Ga-substituted wurtzite Al₀.₆₇Sc₀.₃₃N (16.7% cation-site substitution), (0001) thin film under 0% biaxial strain, one quasirandom Al₂₄Sc₁₆Ga₈N₄₈ supercell by HSE06 on r²SCAN+rVV10 geometries (remark: this method missed its lab check) -> calculated electronic band gap (counting any defect levels) 4.58 eV
hexagonal La2O3 (P-3m1), Ti on La's site, charge +1, atom: O with 1 Ti at 1.83 Å and 3 La at 2.43 Å, 1.8 Å from the defect by PBEsol ΔSCF on r²SCAN geometries (remark: such values missed their lab check) -> O 1s binding energy shift with respect to the corresponding site in the pristine bulk 1.24 eV, O 1s core-level shift with respect to the site-averaged pristine bulk value 1.37 eV
clean Ir(111), N atom (bonded to 2 C and Ti) of intact adsorbed Ti(NMe2)4, adsorbate coverage of 0.98 per nm² by r²SCAN ΔSCF on r²SCAN+rVV10 geometries (remark: its lab check passed, but had no case like this; the hole is probably overscreened in this small cell; a charge-transfer final state, so the main line may lie higher) -> N 1s core-level binding energy (CLBE, Fermi-level reference, aligned to one measured peak) 397.71 eV
a-InGaZnO₄ (6.9 OH/nm²), F atom (in F6Mo; bonded to Mo, and to Zn of the surface) of reacted MoF6 (turned into F6MoO (with O from the slab, on In and Zn)), adsorbate coverage of 0.86 per nm² by r²SCAN ΔSCF on r²SCAN+rVV10 geometries (remark: not checked against measurements; one small patch, and a learned potential made the glass; the surface is metastable, as it has a lower form; other products may be lower) -> F 1s core-level shift with respect to Mo-bound F in gaseous MoF₆ -3.24 eV, F 1s initial-state shift vs. Mo-bound F in MoF₆(g) -2.28 eV, final-state component ΔE_final of the F 1s shift from F bonded to Mo in MoF₆ gas -0.96 eV
gaseous InH2Me, name: dihydrido(methyl)indium by B2GP-PLYP-D3(BJ)//ωB97X-D3(BJ) (remark: not checked against measurements) -> IP_vert 9.75 eV, adiabatic ionization energy (AIE) 8.64 eV, vertical electron affinity EA_v 0.05 eV, EA_ad 0.35 eV, vertical detachment energy of the anion 1.01 eV
CHC adsorbed on Al-terminated Al3Ti(110) by r²SCAN+rVV10//rev-vdW-DF2 (remark: the same calculation in rev-vdW-DF2 missed its lab check) -> energy of formation from CH₄(g) and H₂(g) 3.30 eV
the reaction CH3CHO* → CH3CO* + H* on Ru(10-15) by RPBE//rev-vdW-DF2 -> activation energy from the adsorbed reactant 0.08 eV, saddle-point energy with respect to the gaseous reactant -0.80 eV
amorphous phase of In-Ga-Zn-O with 4:1:1 cation stoichiometry, In atom (bonded to 6 O; 2.73 Å from the defect) at interstitial H (charge +1; as a hydroxyl; nearest metals Zn at 2.4 Å, In at 2.5 Å, In at 2.6 Å, In at 2.7 Å and In at 2.7 Å) by LAK on r²SCAN geometries (remark: such values missed their lab check, which had only other elements; a learned potential made the glass) -> ¹¹⁵In nuclear quadrupole coupling constant (C_Q) 127 MHz
[Ti(H₃SiO₄)(OH)₅]2- in aqueous media, octahedral, singlet, ligand bound by 1 O, protonated at O ×3; ligand, in any protonation state: silicate by B3LYP-D4/C-PCM with 12 explicit outer waters -> average Ti–O(ligand) bond length 1.936 Å, average Ti–OH bond length 1.980 Å, number of H-bonds donated by the solute to the outer waters 3, total number of HBs accepted from the outer solvating waters 10
the reaction RuH(PF3)4* → RuH(PF3)3* + PF3* on Al-terminated RuAl(100) by harmonic transition-state theory on rev-vdW-DF2 (remark: this method missed its lab check on barriers) -> log10 of the rate constant of the forward reaction in s⁻¹ at 200 °C 1.8, log10 of the rate constant of the forward reaction in s⁻¹ at 300 °C 3.7, log10 of the rate constant of the forward reaction in s⁻¹ at 400 °C 5.1
fluorinated bixbyite In2O3(111), with 3.4 F per nm², reaction In* + F* + Ga(NMe2)3(g) → In(NMe2)* + GaF(NMe2)2(g) at a top In atom (originally bonded to 3 O and 3 F), 1.78 nm² cell by RPBE//r²SCAN+rVV10 (remark: not checked against measurements) -> ligand uptake energy (negative = exothermic) 0.41 eV
a-InGaO (In:Ga = 3:1), In atom (neighbours O at 2.01, 2.05, 2.10 and 2.18 Å; nearest metal In at 3.25 Å; 2.27 Å from the defect) at an O vacancy (charge +1; the missing O was bonded to 4 In; nearest metals In at 2.2 Å, In at 2.3 Å, In at 2.3 Å, In at 2.4 Å and In at 3.6 Å) by LAK on r²SCAN geometries (remark: a learned potential made the glass; it may ionize in a larger cell; this form is never the stable one in HSE06) -> s-channel spin population in the atom's projector augmented-wave sphere 0.012 electrons, p-electron spin moment of the atom within its PAW sphere 0.011 electrons, d spin density integrated over the atom's PAW sphere 0.007 electrons
freestanding (001)-oriented tetragonal ZrO₂ (P42/nmc) thin film with a thickness of 6 cation layers, Miller indices based on a 3.6 × 3.6 × 5.2 Å unit cell, relaxed in-plane lattice constants, areas taken before relaxation, unpassivated by r²SCAN+rVV10 (remark: not checked against measurements; the film left that phase as it relaxed, and what it became depends on the search) -> ⟨q_Bader⟩ of cations in cation layer 1 (surface layer = 1, average of both faces) 2.62 e, ⟨q_Bader⟩ of cations in cation layer 2 (surface layer = 1, average of both faces) 2.66 e, ⟨q_Bader⟩ of cations in cation layer 3 (surface layer = 1, average of both faces) 2.67 e
2H-MoSe₂ (P63/mmc) substitutionally doped with tantalum to 3.2×10²⁰ cm⁻³ (2% of the molybdenum sites), layered bulk, neutral dopants in a periodic supercell, undoped r2SCAN+rVV10 lattice parameters, without SOC by r²SCAN on r²SCAN+rVV10 geometries (remark: not checked against measurements) -> valence-band shift ΔE_v relative to the undoped crystal, aligned at the host cores 0.037 eV, Bloch character retained by the valence band edge 96 %, Ta contribution to the valence band maximum 1.8 %, E_C(doped) − E_C(undoped) with the host cores aligned 0.017 eV, band-unfolding weight of the CBM state 98 %, tantalum character of the conduction band edge 0.2 %
Cl on O's site in amorphous In-Ga-Zn oxide (In:Ga:Zn = 4:2:3), at an O site originally bonded to Ga at 1.82 Å, Zn at 1.97 Å, Zn at 2.02 Å, In at 2.26 Å by r2SCAN meta-GGA (remark: a learned potential made the glass; not checked against measurements; one site in one model; includes a lasting rearrangement of the glass) -> ΔE for filling V_O with ½Cl₂ (q = 0 → +1, E_F = E_CBM, negative if favorable) -2.18 eV, ΔE for filling V_O with ½Cl₂ (q = +2 → +1, E_F = E_CBM, negative if favorable) -1.30 eV
a-SiO₂ (4.1 OH/nm²), reaction O-[C4H12NSi]* + AlMe2(OiPr) → O-AlMe(OiPr)* + [C4H12NSi]Me (AlMe2(OiPr) = isopropoxodimethylaluminium) at a full inhibitor layer of bis(dimethylamino)dimethylsilane (bound by SiMe2(NMe2)2 + H* → SiC4H12N* + C2H7N; 2.1 per nm²), less one molecule per cell,, 10 Pa gas pressure, 1.45 nm² cell by transition-state theory on HSE06-D3(BJ)//r²SCAN+rVV10 (remark: not checked against measurements; one patch of a glass that a learned potential made; the reference layer relaxed to a lower form; the slab has a lower form; with estimated vibrations) -> log10 of the rate constant from the adsorbed state in s⁻¹ at 250 °C -9.4